Calculated properties

Formula & Symmetry & Functional & K_0 [GPa] \\
\hline
Ba₃OS₂ & P3̄m1 & PBEsol & 53 \\